## Fe2PdS4 (P-1, no. 2)
r²SCAN+rVV10 results
volume: 21.4 Å³ per atom

## PtMoO5 (P-1, no. 2)
r²SCAN+rVV10 results
volume: 11.4 Å³ per atom

## PtAu2O5 (P21/m)
r2SCAN results
remark: the magnetic order is undecided
largest atomic moment: 0.07 μB
magnetisation: 0.00 T
size of the spin polarisation at Fermi level: 78 %
lead of parallel spins over the best other order: 2 meV per magnetic atom

## CuVO3 (Im-3, no. 204)
r²SCAN+U results
bulk modulus: 228 GPa

## ZnAl2SiN4 (I-42m, no. 121)
r2SCAN results
magnetic moment: 0.00 μB per atom

## BaInAlSi (Pmn21, no. 31)
r2SCAN results
volume: 27.3 Å³ per atom

## ZrTiCr2Ge2 (Pmc21, no. 26), double counting: fixed, bands: pbesol, kelvin: 600
PBEsol+DMFT at 600 K with a fixed double counting, paramagnetic results
paramagnet's gap by DMFT: 0.0 eV
mass enhancement by DMFT: 2.52
electronic heat capacity coefficient γ by DMFT, per formula unit: 45.9 mJ/(mol K²)
lasting local moment by DMFT: 1.62 μB
instantaneous local moment by DMFT: 2.64 μB

## Mg2AsBr (I-42d, no. 122)
HSE06 results
theoretical band gap: 2.26 eV

## Pb3TiO5 (P21, no. 4)
HSE06 results
theoretical band gap: 3.51 eV

## cubic potassium hexafluoroaluminate
r2SCAN results
density: 2.75 g/cm³
energy above competing phases: 18 meV/atom
cohesive energy: 4.56 eV/atom

## CuRu2OI6 (P2/m)
r²SCAN+rVV10 results
density: 5.91 g/cm³
energy above competing phases: 62 meV/atom
cohesive energy: 3.17 eV/atom
states at Fermi level: 0.55 per eV per atom

## rhombohedral lanthanum aluminate (R-3c, no. 167)
r2SCAN results
magnetic moment: 0.00 μB per atom

## Ru5PdGa6 (Immm, no. 71)
r2SCAN results
bulk modulus: 216 GPa

## Li2S (P-3m1), (10-11) surface
r2SCAN results
remark: perhaps lowered by a distortion
surface energy: 0.27 J/m²

## B28C3 (P1, no. 1)
SCAN results
formation energy: -0.04 eV per atom

## AgHf2O3(BO3) (P21/c, no. 14)
HSE06 results
theoretical least direct gap: 3.30 eV
density: 8.32 g/cm³

## Cr5O9 (C2/c, no. 15)
r²SCAN+U results
magnetic moment: 0.86 μB per atom

## BiSbSe3 (P21/m, no. 11)
r²SCAN+rVV10 results
magnetic moment: 0.00 μB per atom

## BaSn2O5 (I-4m2, no. 119)
r2SCAN results
volume: 13.9 Å³ per atom

## Mg3FeInN4 (P63mc, no. 186)
r2SCAN results
magnetic moment: 0.00 μB per atom

## MnCr2VTe4 (P-1), (111) surface
r2SCAN results
work function: 4.87 eV

## LiCrBO3(OH) (Cc)
r²SCAN+U results
magnetic moment: 0.00 μB per atom

## GeN (Pbca, no. 61)
r2SCAN results
magnetic moment: 0.00 μB per atom

## TaFe2C (I4/mmm, no. 139)
r²SCAN with spin-orbit coupling in second variation results
orbital moment of the most magnetic atom in r2SCAN: 0.075 μB